Calculated properties

At the DFT (PBEsol) level, Sc$_2$V$_2$PtCu in P4/mmm shows a density of states within about 0.2 eV of the Fermi level of 0.935 states/eV per atom.